DFT results

With DD-PBE0 + transition-state theory with r²SCAN prefactors, we obtain for interstitial H in amorphous InGaZnO4 of low density (5.53 g/cm³) (168-atom sample no. 7) (remark: a learned potential made the glass; the activation energy is too high, to judge by measurements) a log D (base 10, D in cm²/s) for the +1 charge state at 100 °C of -16.9, a log D (base 10, D in cm²/s) for the +1 charge state at 200 °C of -13.5, a log D (base 10, D in cm²/s) for the +1 charge state at 300 °C of -11.3 and a log D (base 10, D in cm²/s) for the +1 charge state at 400 °C of -9.8.